When Ga2NiLa (Cmcm, orthorhombic) is calculated with r²SCAN, the room-temperature resistivity is 28.8 uOhm cm.
We ran GGA-PBEsol on LaSr7O8 (Fm-3m, cubic) and found that its room-temperature resistivity is 34.7 uOhm cm.
We ran r²SCAN on In3SnO6 (R3) and found that its room-temperature resistivity is 52.3 uOhm cm.
We ran r²SCAN on Sn3MgSb4 (Pm-3m, cubic) and found that its room-temperature resistivity is 49.8 uOhm cm.